First-principles data

| Compound | Symmetry | System | Method | Calculated bandgap energy [eV] |
|---|---|---|---|---|
| orthorhombic ordered Al0.75Ga0.25Sb0.5As0.5 | #35 | +3.6% biaxial strain in the (001) plane, other dimensions held | HSE06@PBE | 0.87 |
| orthorhombic ZrHf2NbN4 (zirconium hafnium niobium nitride) | #65 | +2.4% uniaxial strain along [010], other dimensions held | DFT-PBE | 0.00 |